Computed values

Compound  Symmetry  Case  Theory  Remark  Result
GeMoO₄  I4₁md  -  r2SCAN0  -  calculated least direct gap 2.32 eV; density 6.34 g/cm³; energy above competing phases 31 meV/atom
Sc₄SiN₃  P6₃/mmc  -  HSE06  -  formation energy -1.70 eV per atom
TmCoI  P-3m1  -  r2SCAN+rVV10  4f moments left out  net moment of a free layer 16.5 μB per nm²
Th₄Ge₃N₂  C2/m  -  r2SCAN  -  net magnetic moment 0.00 μB per atom
Ba₂GeTe₂Se₂  P2₁/m  -  G0W0 with spin-orbit coupling  -  calculated band gap 1.96 eV
InAsSe  Pbam  -  r2SCAN  -  volume 28.4 Å³ per atom
Y₂O₂(O₂)  C2/m  -  diffusion Monte Carlo on cohesion (with LDA's fixed nodes)  -  cohesive energy by diffusion Monte Carlo 6.59 eV per atom
TiV5  C2/m  (11-2) surface  r2SCAN  -  surface energy 2.28 J/m²